Calculated properties

## AgCu3Al3 (No. 160), point defect Sn_Al (next to 3 Ag and 9 Al), 16.7% Sn
r²SCAN results
density of states within about 0.4 eV of the Fermi level: 0.302 states/eV per atom

## (010) Ag5Cu surface (No. 8), 7.1 Å film
GGA-PBEsol results
remark: doubtful
density of states within about 0.2 eV of the Fermi level: 0.285 states/eV per atom

## MgHg2MnTe4 (No. 115)
HSE06 results
lattice constant a: 4.611 Å
lattice constant c: 12.88 Å
density: 6.006 g/cm³
mean distance to the nearest neighbour: 2.797 Å
mean distance from Mn to its 4 nearest neighbours: 2.769 Å

## (100) NaBaAgSnSe4 surface (No. 82), 7.4 Å film
r²SCAN results
ionization energy: 5.66 eV

## SnGe2Si4 (No. 44), neutral point defect Vac_Sn (next to 2 Ge and 2 Si), 28-atom cell, from the pure elements
HSE06 results
remark: doubtful: it includes the strain energy of another functional's geometry
formation energy: 3.05 eV

## V3Ga2N (No. 213), point defect C_N, 1 in 4
mBEEF results
density of states within about 0.4 eV of the Fermi level: 0.562 states/eV per atom

## In2Al5GaTe3SeS4 (Cm)
rVV10 results
calculated band gap: 0.37 eV

## (10-10) LuCuIn surface (No. 189), 6.3 Å film
HSE06 results
calculated band gap: 0.00 eV

## Al3AsSb2 (No. 119)
HSEsol results
calculated widest gap near the Fermi level: 1.573 eV
calculated gap between filled and empty levels: 1.573 eV

## La3In3Ga (P-1), neutral La vacancy (8-fold site), 28-atom cell
r²SCAN results
density of states within about 0.4 eV of the Fermi level: 0.768 states/eV per atom

## Hf2Nb2VC5 (R-3m), neutral Hf vacancy, 40-atom cell
HSE12s results
density of states within about 0.4 eV of the Fermi level: 0.209 states/eV per atom

## Pb5CdS6 (No. 164), neutral point defect Pb_S (site 2 of 3), 36-atom cell
LDA results
remark: doubtful: the moment doesn't fit the electron count, so bands are partly filled on this k-mesh
net spin moment of the cell: 0.676 μB
largest spin moment on one atom: 0.310 μB

## wurtzite-stannite MgCu2SiS4
mBJ results
calculated band gap: 2.48 eV
measured: band gap = 3.2 eV (orthorhombic)

## Ni6HfGe4 (No. 187), neutral point defect Vac_Ni (11-fold site), 33-atom cell
r²SCAN results
mean outward shift of the defect site's first shell of neighbours: -0.023 Å
largest shift of a host atom: 0.183 Å

## (010) SrZn2Al5 surface (No. 71), 14.6 Å film
vdW-DF3-opt2 results
density of states within about 0.2 eV of the Fermi level: 0.370 states/eV per atom

## La3AgAl3Ge2 (P-62m)
GGA-PBEsol results
volume: 22.5 Å³/atom